GGA-PBEsol run on HfRhNiSn [F-43m] finished: formation energy per atom = -0.6 eV per atom
GGA-PBEsol run on Li4TiS4 [I-42m] finished: formation energy per atom = -1.3 eV per atom
r²SCAN run on Cu5Sn [F-43m] finished: formation energy per atom = 0.1 eV per atom
OFR2 run on AlGa4ScN6 [P3m1] finished: formation energy per atom = -1.0 eV per atom
PET-OMAD-S (machine-learned potential) run on Al5MoTi2 [I4/mmm] finished: formation energy per atom = -0.3 eV per atom
LAK run on Ga2B2NAs3 [Cm] (remark: doubtful: it includes the strain energy of another functional's geometry) finished: formation energy per atom = 0.1 eV per atom
PET-MAD-S 1.6 (machine-learned potential) run on ordered Sc0.5In0.5N [Pmn2_1] finished: formation energy per atom = -1.0 eV per atom
r²SCAN+D3(BJ) run on ScSrBaSbO6 [F-43m] finished: formation energy per atom = -3.0 eV per atom